DFT results

CsCuCoS2 in I-4m2, #119 (+4.5% axial strain in the [001] direction) was studied in optB86b-vdW, where its theoretical band gap equals 0.00 eV.